compound; case; method; remark; result
amorphous InGaZnO4 cooled from the melt at 3 K/ps; "O atom (bonded to 3 In and 1 Ga; 2.76 Å from the defect) at interstitial H (charge -1; as H on metal; nearest metals Zn at 1.7 Å, In at 2.0 Å, Ga at 2.4 Å, Zn at 3.0 Å and Ga at 3.1 Å)"; HSE06 on r2SCAN geometries; "such values missed their lab check; a learned potential made the glass; usually not the lowest form at this charge"; NQCC C_Q for ¹⁷O -2.45 MHz
a-InGaZnO (In:Ga:Zn = 1:3:2); "O atom (bonded to 1 In and 2 Ga; 2.62 Å from the defect) at an O vacancy holding one H (charge -1; as H on metal; the missing O was bonded to 2 In and 1 Ga; nearest metals In at 1.4 Å, In at 1.8 Å, Ga at 2.3 Å, Zn at 3.4 Å and Zn at 3.4 Å)"; r²SCAN; "such values missed their lab check; a learned potential made the glass; metals trap two of the electrons, and in HSE06 such forms are almost never as stable as charge +1"; "NQCC C_Q for ¹⁷O -6.18 MHz; electric-field-gradient (EFG) asymmetry η 0.84"